Calculated properties

C₁₇H₁₆O₄S (Cc) by r2SCAN+rVV10 shifted to the HSE06 gap -> long-wavelength refractive index 1.74, ε∞ 3.03, index of refraction at 589 nm 1.78, birefringence in the long-wavelength limit 0.126, optical birefringence at 589 nm 0.144, Abbe coefficient 26
LaTaS4 (I41/amd) by r2SCAN+rVV10 -> elastic tensor component C11 98.7 GPa, elastic tensor component C12 20.5 GPa, elastic tensor component C13 36.6 GPa, elastic tensor component C33 130 GPa, elastic tensor component C44 17.3 GPa, elastic tensor component C66 2.4 GPa
Ag₆MgPd₂ (C2/m) by DFT (r2SCAN) -> 4d-projected local density of states at the Fermi level per eV per palladium atom 0.20, 4d-projected local density of states at the Fermi level per eV per silver atom 0.038
PbC₄NH₅S₂ (P-1) by DFT (r2SCAN) -> average Bader charge of N -1.14 e, average Bader charge of H 0.18 e, average Bader charge of Pb 1.06 e, average Bader charge of C 0.00 e, average Bader charge of S -0.41 e
AgTi4Te8 (F-43m) by r2SCAN+rVV10 -> E_form -0.7 eV/atom
InPaRu (C2/m) by DFT (r2SCAN) -> reflectance (λ = 450 nm) 50 %, reflectance (λ = 550 nm) 48 %, reflectance (λ = 633 nm) 50 %, reflectance (λ = 650 nm) 52 %
Ca2Y2Zn3 (R-3m) by DFT (r2SCAN) -> average Bader charge of Ca 1.22 e, average Bader charge of Y 1.38 e, average Bader charge of Zn -1.73 e
Ce4CI2BrCl2 (C2/m) by r2SCAN+U -> net spin moment 0.0 Bohr magnetons per atom
Rb2HfBr4F2 (C2/m) by r2SCAN+rVV10 shifted to the HSE06 gap -> direct-transition absorption onset at α = 1 × 10⁴ cm⁻¹ 4.83 eV, calculated absorption edge offset above Eg 0.40 eV, direct-transition absorption onset at α = 10 × 10⁴ cm⁻¹ 4.96 eV, direct contribution to the absorption coefficient at 589 nm 0.00 per μm, η_max of an ideal 0.5 μm thick solar cell (direct transitions only) 0.0 %
Ba₇Cl₄CoO₂₁V₆ (Cmcm) by r2SCAN+U -> VBM offset between the two spin channels 0.12 eV, E_CBM(opposite spin) − E_CBM 0.05 eV
LiLuPdSi (F-43m) by r2SCAN with spin–orbit coupling -> valence-band spin-splitting energy 51 meV, spin splitting ΔCB 0.00 meV
Au₄Ba₄Sr (C2/m) by DFT (r2SCAN) -> cell volume per atom 40 Å3/atom
AsSeTm (Pnma) by DFT (r2SCAN) -> cell volume per atom 21 Å3/atom
CaHf₄Ir₅ (P4/mmm) by DFT (r2SCAN) -> unscreened Drude ħω_p 4.52 eV, lowest of the three principal unscreened plasma energies 3.55 eV, energy of the lowest plasmon mode 15.36 eV, plasmonic figure of merit −ε′/ε″ at 633 nm 0.21, total solar absorptance of an opaque surface 42 %, luminous transmittance of a 10 nm thick film 42 %
skutterudite NiSb₃ by DFT (r2SCAN) -> average Bader charge of Ni -0.24 e, average Bader charge of Sb 0.08 e
Mn₂O₁₄RaSi₄Sr₂ (C2) by r2SCAN+U -> average atomic basin volume of radium from Bader analysis 26.6 Å^3, average atomic basin volume of strontium from Bader analysis 16.8 Å^3, average atomic basin volume of manganese from Bader analysis 8.1 Å^3, average atomic basin volume of silicon from Bader analysis 2.8 Å^3, average atomic basin volume of oxygen from Bader analysis 15.1 Å^3
Ir₇Y₃Zn₂ (R-3m) by DFT (r2SCAN) -> average Bader charge of Y 1.79 e, average Bader charge of Ir -0.85 e, average Bader charge of Zn 0.29 e
Ba₂GaO₅Sc (Imma) by DFT (r2SCAN) -> conduction-band effective mass 0.59 mₑ
L12 Co₃Ti by DFT (r2SCAN) -> reflectance (λ = 450 nm) 61 %, reflectance (λ = 550 nm) 66 %, reflectance (λ = 633 nm) 62 %, reflectance (λ = 650 nm) 62 %
C₁₄H₁₂F₂N₆O₂S (P-1) by r2SCAN+rVV10 shifted to the HSE06 gap -> direct-transition absorption onset at α = 1 × 10⁴ cm⁻¹ 3.84 eV, calculated absorption edge offset above Eg 0.06 eV, direct-transition absorption onset at α = 10 × 10⁴ cm⁻¹ 4.73 eV, direct contribution to the absorption coefficient at 589 nm 0.00 per μm, η_max of an ideal 0.5 μm thick solar cell (direct transitions only) 0.2 %
Cs₂F₆MnZn (Fm-3m) by hybrid DFT (HSE06) -> highest Mn on-site moment magnitude within atom-centered spheres 4.34 μB
Al₁₂La (I4/mmm) by DFT (r2SCAN) -> L* 93, a* 0.00, b* 1, C* 1
BiBrMgS₂ (C2/m) by DFT (r2SCAN) -> electron effective mass along [010] 0.21 mₑ, electron effective mass along c 0.65 mₑ, conduction-band effective mass along a 3.3 mₑ
CuMn2Fe3(PO4)6 (P1) by r2SCAN+U shifted to the HSE06 gap -> long-wavelength refractive index 2.05, ε∞ 4.21, index of refraction at 589 nm 2.47, birefringence in the long-wavelength limit 0.147, optical birefringence at 589 nm 0.419, direct-transition absorption onset at α = 1 × 10⁴ cm⁻¹ 1.62 eV